Simulation summary

When S (P3221) is calculated with rev-vdW-DF2 (remark: doubtful: it relaxed to a cell whose proportions differ from the given one's by over 8%), the average electron effective mass is 0.59 m₀.
We ran PBEsol+SOC on MgS$_{2}$ (Pa-3) and found that its average electron effective mass is 0.70 m₀.
When Cd$_{6}$TiO$_{8}$ (Fm-3m) (under an applied pressure of 4 GPa) is calculated with r²SCAN, the average electron effective mass is 0.23 m₀.
We ran GGA-PBEsol on MnGe$_{4}$S$_{5}$ (I4) (remark: not the ground state; doubtful: the gap is so narrow that the bands may be inverted) and found that its average electron effective mass is 0.23 m₀.
When Ba$_{4}$SiGe$_{3}$N$_{8}$ (P-4) is calculated with GGA-PBEsol, the average electron effective mass is 0.92 m₀.
We ran r²SCAN on Mg4SSe2Te (C222) and found that its average electron effective mass is 0.24 m₀.
When Rb2SiH6 (Fm-3m) (-1% biaxial strain in the (111) plane) is calculated with GGA-PBEsol, the average electron effective mass is 0.43 m₀.
We ran GGA-PBEsol on PbZn$_{3}$Se$_{3}$Te (Imm2) and found that its average electron effective mass is 0.32 m₀.